DFT results

AuCu₇O₄ in C2/m; PBE; theoretical Eg (direct) 0.341 eV